Calculated properties

Pd_Se in free-standing monolayer 2H-WSe2 was studied in rev-vdW-DF2 (remark: not checked against measurements), where its formation energy when neutral (from fcc Pd and solid Se) equals 2.42 eV.
Pd_S in free-standing monolayer 2H-MoS2 was studied in HSE06 hybrid DFT (remark: a hybrid suits the metal reservoir poorly; a lower bound, as the guest's own compounds aren't counted; not checked against measurements), where its formation energy at q = 0 under molybdenum-rich conditions with face-centered cubic palladium as the Pd source equals 0.92 eV and its formation energy at q = 0 under sulfur-rich conditions with face-centered cubic palladium as the Pd source equals 2.38 eV.
aluminum adatom on a free-standing trigonal-prismatic (2H) MoSe2 monolayer was studied in HSE06 hybrid DFT (remark: depends on the cell's size; not checked against measurements), where its neutral defect formation energy referenced to fcc Al equals 2.22 eV.
Ni on S's site in free-standing monolayer 2H-WS2 was studied in HSE06 hybrid DFT (remark: a hybrid suits the metal reservoir poorly; not checked against measurements), where its formation energy when neutral (from fcc Ni and α-S) equals 3.41 eV.
Within HSE06 hybrid DFT, vanadium on Hf's site beside a vacancy of S in free-standing monolayer 1T-HfS2 (remark: a hybrid suits the metal reservoir poorly; not checked against measurements) is found to have a formation energy when neutral (from bcc V, hcp Hf and α-S) of 4.02 eV.
Within rev-vdW-DF2, Br_Te in free-standing monolayer 2H-MoTe2 (remark: a carrier spreads over the cell; not checked against measurements) is found to have a formation enthalpy of the neutral defect relative to solid Br and solid Te of 0.73 eV.
Te substitutional at the Se site of freestanding single-layer InSe was studied in HSE06 hybrid DFT (remark: not checked against measurements), where its formation enthalpy of the neutral defect relative to solid Te and solid Se equals 0.43 eV.